Al$_{3}$AsPSb [P3m1] was studied in GGA-PBEsol, where its m$_{e}$* equals 0.33 m_e.

Within r²SCAN, GeO$_{8}$SiSn$_{2}$ [Cmm2] is found to have a m$_{e}$* of 0.26 m_e.

AlBiFeLaO$_{6}$ [R3] was studied in r²SCAN (remark: not the ground state; doubtful: two programs disagree under PBEsol), where its m$_{e}$* equals 1.37 m_e.

AlBiIn$_{3}$P$_{3}$ [R3m] was studied in MN15-L, where its m$_{e}$* equals 0.10 m_e.

Within mTASK, NaYIn2Br6 [R3] is found to have a m$_{e}$* of 1.65 m_e.

Within MS-B86bl, CsI$_{3}$Zn [Cmc2$_{1}$] is found to have a m$_{e}$* of 0.42 m_e.

Within GGA-PBEsol, Ag$_{2}$MgS$_{3}$SeSi [Cm] is found to have a m$_{e}$* of 0.19 m_e.

CuMgP$_{2}$Y [P3m1] was studied in TASK, where its m$_{e}$* equals 0.46 m_e.

Within GGA-PBEsol, CdIn$_{6}$O$_{12}$Sr$_{3}$Te [R3m] is found to have a m$_{e}$* of 0.34 m_e.

Within HSE, Hg3ZnSe2STe [Cm] is found to have a m$_{e}$* of 0.04 m_e.

Within r²SCAN, Al$_{5}$N$_{2}$P$_{3}$ [R3m] (remark: doubtful: the gap is so narrow that the bands may be inverted) is found to have a m$_{e}$* of 0.20 m_e.

LaAlCO [R-3m] was studied in GGA-PBEsol, where its m$_{e}$* equals 0.33 m_e.

LaTiBiO6 [P312] was studied in GGA-PBEsol, where its m$_{e}$* equals 0.58 m_e.

Within optB88-vdW, Mg$_{6}$S$_{5}$ [C2/m] (remark: doubtful) is found to have a m$_{e}$* of 0.36 m_e.

Within r2SCAN+rVV10, HfO$_{3}$Sn [R3m] is found to have a m$_{e}$* of 0.39 m_e.

Br$_{3}$ClGe$_{2}$La$_{4}$ [Cm] was studied in r²SCAN (remark: doubtful), where its m$_{e}$* equals 0.39 m_e.

N$_{3}$YZn$_{3}$ [P6$_{3}$/mmc] was studied in GGA-PBEsol, where its m$_{e}$* equals 0.13 m_e.

IrSbTe [Pca2$_{1}$] was studied in GGA-PBEsol, where its m$_{e}$* equals 0.61 m_e.

Within r²SCAN, Al$_{3}$AsNP [Imm2] is found to have a m$_{e}$* of 0.22 m_e.

Within r²SCAN, AsOsSb [Pmn2$_{1}$] is found to have a m$_{e}$* of 0.72 m_e.

AlB$_{2}$InN$_{4}$ [Pm] was studied in GGA-PBEsol, where its m$_{e}$* equals 0.37 m_e.

Within HSEsol+SOC, KO$_{3}$Ti [C2/m] is found to have a m$_{e}$* of 1.24 m_e.

Within r²SCAN, BiGaGe$_{2}$Te$_{5}$ [Cm] is found to have a m$_{e}$* of 0.24 m_e.

Within r2SCAN+D3(BJ), LuHBrI [P63mc] is found to have a m$_{e}$* of 0.72 m_e.